Migration of the O interstitial in HfN (Fm-3m) (at 1 bar O2, assuming a dilute solution and no compound formation) was studied in r2SCAN + harmonic transition-state theory (remark: not checked against measurements; beyond the dilute limit, so only a formal value), where its log₁₀[Φ/(atoms m⁻¹ s⁻¹)] at 100 °C equals -4.2, its log₁₀[Φ/(atoms m⁻¹ s⁻¹)] at 400 °C equals 5.7 and its log₁₀[Φ/(atoms m⁻¹ s⁻¹)] at 800 °C equals 10.4.